DFT results

crystal, space group, system, functional, remark, result
glassy SiO2, -, one CH4 molecule, PBE0-D3(BJ) on r2SCAN+rVV10 geometries, not checked against measurements; a learned potential made the glass, "barrier to permeation (highest point of the easiest path through the glass, relative to the free gas, median over 5 cells) 1.45 eV; barrier to diffusion (highest point of the easiest path through the glass, relative to the lowest site, median over 5 cells) 1.77 eV"
vacant O site near the interface of SiO2 on the (001) surface of Si0.5Ge0.5 strained to Si, -, "0.9 Å into the Si0.5Ge0.5 from interface 1, total charge 0, reaction: Si-Si + H2 → Si-H + H-Si", RPBE + transition-state theory with a kT/h prefactor, one path at one site in one model; not checked against measurements, log10 of the zero-point-corrected reverse rate per second (at 125 °C) -8.5; log10 of the zero-point-corrected reverse rate per second (at 400 °C) 0.5
amorphous phase of In-Ga-Zn-O with 1:1:2 cation stoichiometry, -, "Ga atom (bonded to 4 O; 3.32 Å from the defect) at an O vacancy holding one H (charge +1; as H on metal; the missing O was bonded to 1 In, 1 Ga and 2 Zn; nearest metals Zn at 1.6 Å, In at 2.0 Å, Ga at 2.5 Å, Zn at 3.1 Å and Zn at 3.3 Å)", DFT (r2SCAN), such values missed their lab check; a learned potential made the glass; includes a lasting rearrangement of the glass, quadrupole coupling C_Q of ⁷¹Ga 11.7 MHz; field-gradient asymmetry η 0.80
Si–H bond scission by OH⁻(aq) in the Si(OSiH3)(SiH3)2–H cluster representing the native oxide of Si, -, "3 additional explicit water molecules, 1 M etchant, associative mechanism", r2SCAN-D4/SMD//B3LYP-D4, "this method missed its lab check; in ωB97M-V/SMD it lies below a neighboring minimum, so is no barrier from that side", "Gibbs energy of the first transition state relative to the separated reactants (Si-O forms and H transfer, 25 °C) 30.4 kJ/mol"
t-phase HfO2 (P42/nmc) with 6.25% Sm (cation-site basis) and 1.56% compensating O vacancies (O-site basis), -, "no applied stress, one SQS realization with cell contents Hf30Sm2O63", r2SCAN+rVV10, "the tetragonal cell is distorted, and is tetragonal only on average", effective coordination number of Sm 7.8; mean bond length of Sm 2.371 Å; effective coordination number of Hf 6.7; mean bond length of Hf 2.139 Å; effective coordination number of O 3.4; mean bond length of O 2.150 Å
Cl-terminated m-HfO2(-111) (9.2 Cl nm⁻²), -, "reaction Hf(NH3)2* + 4 Cl* → Hf vacancy + HfCl4(NH3)2(g) at a top Hf atom (originally bonded to 4 O and 3 Cl), 1.31 nm² slab cell", ωB97M-V//r2SCAN+rVV10, not checked against measurements; includes the strain of a crowded layer; may include a rearrangement of the surface, desorption energy of the etch product 2.00 eV
interstitial F at the asymmetric 52.2° grain boundary (3 -4 0)/(2 -11 10) (Σ75) in fcc Cu, -, "site ranked 3 of 62 from the most stable by a learned potential, 1.04 solute atoms per nm²", RPBE, not checked against measurements; may depend on the cell's size, segregation energy from its most stable site in bulk Cu (negative if bound) -0.95 eV
the gas-phase dissociative ionization e⁻ + SF4Br → SF4⁺ + Br + 2 e⁻, -, -, B2GP-PLYP-D3(BJ)//ωB97X-D3(BJ), "not checked against measurements; a species has a lower, rearranged form; the neutral has a lower form", thermochemical threshold energy at 0 K 10.94 eV
intermediate in the aqueous cleavage of the Si-H bond of SiH3-H by HF2⁻, -, "3 further explicit waters, etchant at 1 mol/L, associative path; at this point: adduct", B3LYP-D4/C-PCM, -, Si-H distance (bond to the leaving group) 1.573 Å; Si-F distance (new bond) 1.901 Å; angle between the new bond and the bond to the leaving group 178 degrees
reaction Ir(hfac)(CO)2* → Ir(CF3C(O)CC(CF3)O)(CO)2* + H* on Ir(211), -, hfac: hexafluoroacetylacetonate, optB88-vdW//rev-vdW-DF2, the same calculation in rev-vdW-DF2 missed its lab check, activation barrier from the adsorbed reactant 1.64 eV; energy of the transition state relative to the gas-phase reactant -2.48 eV
"bare Si(001)-(2×1) surface, biaxial strain −1.5%", -, "reaction Ge (second layer) + Si (top layer) → Ge (top layer) + Si (second layer) (direct exchange between the top two layers; the two bonded atoms swap places directly, with no adatom or vacancy to help), in-plane supercell area 2.29 nm²", HSE06-D3(BJ)//r2SCAN+rVV10, not checked against measurements; a bare dimer is flat rather than buckled in some state; its electronic state is in doubt, activation barrier 1.58 eV; reverse barrier 1.77 eV
SiC (silicon carbide), #186, "Hf substituting for Si at the (0001) triple Shockley-type stacking fault, (5,3) in Zhdanov notation,, 4H stacking, Zhdanov numbers ordered toward the Si-polar face, net charge 0, vs. its bulk k site", PBEsol on rescaled r2SCAN geometries (VASP), not checked against measurements, "site energy (0.9 Å from the fault's middle towards the anion face, in cubic stacking) 0.152 eV; site energy (1.6 Å from the fault's middle towards the cation face, in hexagonal stacking) 0.200 eV; site energy (4.1 Å from the fault's middle towards the cation face, in cubic stacking) 0.013 eV"
amorphous phase of In-Ga-Zn-O with 2:3:1 cation stoichiometry, -, "In atom (bonded to 4 O; 3.73 Å from the defect) at interstitial H (charge +1; as a hydroxyl; nearest metals Ga at 2.4 Å, In at 2.6 Å, In at 2.9 Å, Zn at 3.0 Å and Ga at 3.1 Å)", DFT (r2SCAN), "such values missed their lab check, which had only other elements; a learned potential made the glass; includes a lasting rearrangement of the glass", quadrupole coupling C_Q of ¹¹⁵In -177 MHz; field-gradient asymmetry η 0.61
gas-phase reaction HN(CH3)2 + SiH(OSiH3)3 → H2 + Si(OSiH3)3(N(CH3)2), -, second reactant: a molecular model of a hydride; surface modeled: silica, ωB97X-D3(BJ), -, reaction entropy at 298 K and 1 bar -40.5 J/(mol K); zero-point contribution to the reaction enthalpy -21.9 kJ/mol
AlCu, #12, "vacant Cu site (Va_Cu), 4i Wyckoff site of Cu, closest atom Al at a distance of 2.49 Å, unit cell with β = 125°", PBEsol + defect scattering theory, not checked against measurements, residual resistivity in the dilute limit (averaged over directions) 2.66 μΩ cm per at.%
reaction Sc(N(CH3)2)3* → Sc(N(CH3)2)2* + N(CH3)2* on Al/Sc-terminated Al3Sc(111), -, -, harmonic transition-state theory on rev-vdW-DF2, this method missed its lab check on barriers, "log10 of the forward rate constant in s⁻¹ (200 °C) 6.0; log10 of the forward rate constant in s⁻¹ (300 °C) 7.3; log10 of the forward rate constant in s⁻¹ (400 °C) 8.3; log10 of the backward rate constant in s⁻¹ (300 °C, per site at unit coverages) 8.7; log10 of the reaction probability per collision from the gas (300 °C) 0.0"
gaseous Fe, -, name: iron atom, ωB97M-V//ωB97X-D3(BJ), not checked against measurements, adiabatic electron affinity 0.11 eV
"amorphous Si2N2O surface with 1.7 NH2/nm², 3.4 OH/nm² and 3.4 NH/nm²", -, "etch step (*NH)2(*O)SiF + HF(g) + H2O(g) → (*NH)2SiF2 + *OH + H2O(g) (HF breaking the Si-O back bond, with H2O as the proton's relay), reactant geometry at the Si center: r(Si-F) = 1.59 Å, r(Si-O) = 1.64 Å, r(Si-N) = 1.69, 1.71 Å, the 1.64 Å bond dissociates, in-plane cell area 1.18 nm²", r2SCAN+rVV10, "one patch of a glass that a learned potential made; one site of one small amorphous model; the surface is metastable, as it has a lower form", Hirshfeld charge of the reacting F atom (at the transition state) -0.12 e
RP-structured Ba3Hf2O7, -, "sp. gr. I4/mmm, zero applied stress", r2SCAN+rVV10, not checked against measurements, mean bond length of Ba 2.885 Å; shortest bond of Ba 2.638 Å; effective coordination number of Ba 9.8; largest displacement of Ba from its ideal site 0.06 Å; mean bond length of Hf 2.084 Å; shortest bond of Hf 2.079 Å
"bare NiSi(010), in the setting Pnma, whose b is the shortest axis", -, "surface Si atom (bonded to 4 Ni and Si, and to O of the adsorbate; 0.1 Å below the adsorbate-free surface's top heavy atom; one of 2 alike) beside intact adsorbed hexafluoroacetylacetone (enol), coverage 0.89 per nm²", r2SCAN+rVV10, "the thin slab distorts; the surface is metastable, as it has a lower form", shortest bond length Si-Ni 2.23 Å; longest bond length Si-Ni 2.41 Å; bond length Si-Si 2.48 Å; bond length Si-O (to the adsorbate) 1.83 Å
"single Ta atom on defective monolayer h-BN (free-standing, single N vacancy)", -, transition state for permeation through the layer, r2SCAN+rVV10, -, height above the sheet's mid-plane 1.03 Å; Bader charge of Ta 1.53 e; Hirshfeld moment of Ta 0.60 μB; net spin moment 0 μB; shortest Ta-N distance 2.00 Å; shortest Ta-B distance 2.13 Å
clean tungsten (110) surface, -, "(cyclopentadienyl)tris(dimethylamido)hafnium adsorbed on a full inhibitor layer of iodoethane (bound by EtI → C2H4* + I* + ½ H2; 2.7 per nm²), less one molecule per cell,, in-plane cell area 1.48 nm²", transition-state theory on optB88-vdW//r2SCAN+rVV10, "not checked against measurements; the inhibitors move aside, over an unknown barrier; the reference layer relaxed to a lower form; with estimated vibrations", Arrhenius activation energy of molecular desorption (250 °C) 1.28 eV; log10 of the rate constant of molecular desorption in s⁻¹ (150 °C) 8.8; log10 of the rate constant of molecular desorption in s⁻¹ (250 °C) 11.7
Au grown pseudomorphically on Re(0001), -, 1-ML overlayer, r2SCAN+rVV10, -, work function 5.26 eV; shortest distance from the first layer to substrate Re 2.93 Å; Bader charge per atom of the first layer -0.17 e; magnitude of the top layer's Hirshfeld spin moment per atom 0.00 μB; top layer's d-band centre relative to the Fermi level -4.15 eV
amorphous Al2O3 with 7.2 OH groups/nm², -, "surface O atom (bonded to H and Al, and to Ga of the adsorbate; 0.6 Å below the adsorbate-free surface's top heavy atom) beside intact adsorbed GaEt3, θ = 0.90 nm⁻²", PBEsol ΔSCF on r2SCAN+rVV10 geometries, "its lab check passed, but had no case like this; one small patch, and a learned potential made the glass; the surface is metastable, as it has a lower form", "core-level O 1s binding energy (from the vacuum level of the adsorbate-free surface, calibrated to one measured line) 536.96 eV; core-level O 1s binding-energy shift (relative to the substrate's own line) 0.92 eV"